compound & space group & functional & remark & top zone-centre optical mode [cm-1] \\
\hline
NaSbO$_{2}$ & C2/c & PET-OMat-S (machine-learned potential) & without LO-TO splitting & 572 \\